PET-MAD-S 1.6 (machine-learned potential) run on WNb2Pt (Amm2) finished: mean atomic volume = 17 Å3/atom
SCAN+rVV10 run on AlPt7 (Fm-3m, no. 225), +3% uniaxial strain along [111], other dimensions held finished: computed VBM–CBM gap = 0.0 eV